Cu2ZnGeTe4 (space group I-4), +1% biaxial strain in the (110) plane
functional: PET-OMat-S (machine-learned potential)
frequency of the lowest Γ-point optical mode (negative values denote imaginary frequencies): 52.99 1/cm

InGa3Sb4 (space group R3m)
functional: PET-OMat-S (machine-learned potential)
cell volume per atom: 31.7 Å³/atom

CaH$_2$CdO$_2$Cl$_2$ (space group P3m1, no. 156)
functional: DFT (PBEsol)
average electron effective mass: 0.43 m0

InAl$_2$GaTeSe$_3$ (space group Cm, no. 8)
functional: rVV10
cell volume per atom: 28.6 Å³/atom

Pd$_3$CuAg$_2$O$_6$ (space group P2/m, no. 10), on the lattice of Pd3Ag2AuO6
functional: DFT (PBEsol)
frequency of the lowest Γ-point optical mode (negative values denote imaginary frequencies): 77.93 1/cm

Sr$_4$HfPbO$_8$ (space group P2/m, no. 10), +4.5% shear strain between [001] and [010]
functional: r²SCAN+SOC
calculated bandgap: 2.36 eV

Si$_2$GeSn (space group Cm, no. 8), -1% uniaxial strain along [010]
functional: HSE12s
calculated E$_g$^dir: 0.632 eV

In$_2$Bi (space group P6$_3$/mmc, no. 194)
functional: HSE06 hybrid DFT
cell volume per atom: 28.9 Å³/atom

V$_3$Cu$_2$ (space group I4/mmm, no. 139)
functional: HSE06 hybrid DFT
cell volume per atom: 12.6 Å³/atom

Ta$_2$CrFe (space group Fm$\bar{3}$m, no. 225)
functional: MACE-MPA-0 (machine-learned potential)
remark: without LO-TO splitting
highest phonon wavenumber at q = 0 (without LO–TO splitting): 296 1/cm

Mn3ZnC (space group Pm-3m), +2.4% biaxial strain in the (110) plane
functional: MACE-MPA-0 (machine-learned potential)
frequency of the lowest Γ-point optical mode (negative values denote imaginary frequencies): 138.9 1/cm

In$_2$Al$_3$Sb$_5$ (space group I$\bar{4}$m2, no. 119), at 1 GPa
functional: HSE06 hybrid DFT
calculated E$_g$^dir: 1.507 eV

CuAlO2 (space group Pna21)
functional: SevenNet-0 (machine-learned potential)
formation energy from the elements: -1.89 eV atom⁻¹

TaAl2W3 (space group P4/mmm)
functional: PET-OMat-S (machine-learned potential)
cell volume per atom: 16.1 Å³/atom

LaCo$_2$Ga$_2$B (space group P4/mmm, no. 123), +1.12% shear strain between [100] and [001]
functional: PET-OMat-S (machine-learned potential)
remark: without LO-TO splitting
highest phonon wavenumber at q = 0 (without LO–TO splitting): 528 1/cm

Li$_2$CdSiSeSTe$_2$ (space group Cm, no. 8)
functional: DFT-LDA
remark: doubtful: it includes the strain energy of another functional's geometry
mixing energy relative to Li$_2$CdSiSe$_2$Te$_2$ and Li$_2$CdSiS$_2$Te$_2$ in the Fmm2 structure: -1.739 meV/atom

Ru$_2$ZnAl$_3$ (space group Cmmm, no. 65)
functional: r2SCAN meta-GGA
cell volume per atom: 13.5 Å³/atom

SrCu (space group R$\bar{3}$m, no. 166), -2% uniaxial strain along [0001]
functional: DFT (PBEsol)
cell volume per atom: 29.4 Å³/atom

Mg$_2$PbSiSb$_4$ (space group I$\bar{4}$, no. 82), +1.6% biaxial strain in the (001) plane
functional: r2SCAN meta-GGA
strain energy: 2.599 meV/atom
mean in-plane stress σ$_∥$ (positive = tensile): 0.771 GPa

Al$_2$BP$_3$ (space group P3m1, no. 156), at 3 GPa
functional: WC
calculated bandgap: 0.83 eV

Cs$_2$ZnSnTe$_4$ (space group I$\bar{4}$2m, no. 121)
functional: r2SCAN meta-GGA
cell volume per atom: 39.2 Å³/atom

Ti$_2$NbAl$_3$ (space group P$\bar{3}$m1, no. 164)
functional: WC
density of states N(E) averaged over approximately E$_F$ ± 0.2 eV: 0.671 states/eV per atom

TiAu$_2$Zn (space group P4/mmm, no. 123)
functional: DFT (PBEsol)
frequency of the lowest Γ-point optical mode (negative values denote imaginary frequencies): 71.95 1/cm
phonon-limited in-plane resistivity ρ$_{ab}$ at room temperature: 16.24 μΩ cm
c-axis ρ$_e$-ph at room temperature: 20.92 μΩ cm
EPC constant λ: 0.532
electronic mean free path at room temperature: 5.519 nm

InGaSSe (space group R3m, no. 160)
functional: rVV10
formation energy from the elements: -0.57 eV atom⁻¹

Cs$_3$KAu$_2$AsP (space group Pm, no. 6), -1% biaxial strain in the (001) plane
functional: DFT (PBEsol)
calculated E$_g$^dir: 0.806 eV

Pt$_2$CdGa$_2$ (space group P$\bar{3}$m1, no. 164)
functional: rev-vdW-DF2
formation energy from the elements: -0.43 eV atom⁻¹

Ga$_3$AlSbAs$_3$ (space group Amm2, no. 38)
functional: DFT (PBEsol)
formation energy from the elements: -0.25 eV atom⁻¹

TiZrIn (space group P6$_3$/mmc, no. 194)
functional: r2SCAN meta-GGA
cell volume per atom: 20.3 Å³/atom

Pd$_2$Ag$_2$Zn (space group I4/mmm, no. 139)
functional: PET-OMat-S (machine-learned potential)
G$_{Hill}$: 40.62 GPa
Hill-averaged Young's modulus: 109.0 GPa
elastic modulus C$_{11}$: 159.8 GPa
elastic modulus C$_{12}$: 80.87 GPa
elastic modulus C$_{13}$: 103.9 GPa
elastic modulus C$_{33}$: 137.6 GPa

BaCuAs (space group P6$_3$/mmc, no. 194)
functional: vdW-DF3-opt1
cell volume per atom: 24.5 Å³/atom

Ga$_2$TeSH$_2$ (space group P1, no. 1)
functional: HSE06+D3(BJ)
remark: doubtful: the cell is unstable against strain in DFT
G$_{Hill}$: 14.21 GPa
Hill-averaged Young's modulus: 34.19 GPa
Hill-averaged Poisson ratio: 0.203

Ba$_2$TaNO$_3$ (space group Cmcm, no. 63)
functional: DFT (PBEsol)
Debye temperature from elastic constants: 367.2 K